Simulation summary

Compound & Symmetry & System & Theory & Remark & Tensile surface stress averaged over directions [N/m] \\
\hline
ottemannite Sn2S3 & Pnma & (100) surface, ending in Sn (out of SnS) over S (out of SnS), S, Sn (out of SnS), S (out of SnS) and SnS & r²SCAN+rVV10 & - & 0.5 \\
CaGaGe & P63/mmc & (10-14) surface, ending in Ga over Ge, Ge, Ga and 4 Ca & r2SCAN meta-GGA & - & 1.1 \\
(11-21) Mg2MoB6 surface & P6/mmm & terminated by 3 B, with Mg2Mo beneath & r2SCAN meta-GGA & - & 2.3 \\
(001) SrNi2(PO4)2 surface & P-1 & Sr-terminated, with 2 O beneath & r²SCAN+U & - & 0.1 \\
Y2CoRuO6 & P21/c & (010) surface, ending in 2 O over Y & r²SCAN+U & - & 0.5 \\
(10-10) CoAl6Si2 surface & P-62m & Al-terminated, with Si beneath & r2SCAN meta-GGA & - & 0.7 \\
Y5Ir2 & C2/c & (001) surface, ending in YIr over Y & r2SCAN meta-GGA & - & 0.7 \\
(104) Y4Ag3Au surface & P4/mmm & Y4Ag3Au-terminated, with Y4Ag3Au beneath & r2SCAN meta-GGA & - & 1.0 \\
(110) VCrMnAl surface & F-43m & VCrMnAl-terminated, with VCrMnAl beneath & r2SCAN meta-GGA & - & -1.6 \\
TiPtAl & P63/mmc & (10-10) surface, ending in PtAl over 2 Ti & r2SCAN meta-GGA & - & 4.1 \\
AgCd2GaSe2S2 & Cm & (010) surface, ending in AgCd2GaSe2S2 over AgCd2GaSe2S2 & r²SCAN+rVV10 & - & 0.5 \\
ZrTiInN & P-3m1 & (10-10) surface, ending in In (out of ZrTiIn) over ZrTi (out of ZrTiIn) and 2 N & r2SCAN meta-GGA & - & 1.6 \\
(10-11) Ti3Bi2 surface & R-3m & Bi-terminated, with Ti beneath & r2SCAN meta-GGA & - & 0.0 \\
(10-10) Sc2O2S surface & P63/mmc & terminated by half a plane of S, with ScO beneath & r2SCAN meta-GGA & - & 1.5 \\
(100) Sm3Ir2Si2 surface & Cmcm & Sm3Ir2Si2-terminated, with Sm3Ir2Si2 beneath & r2SCAN meta-GGA & - & 3.1 \\
CaPd2F11 & I4/mcm & (100) surface, ending in F over 2 F and Pd & r2SCAN meta-GGA & The work function lies outside the usual range, so it may be wrong & 0.3 \\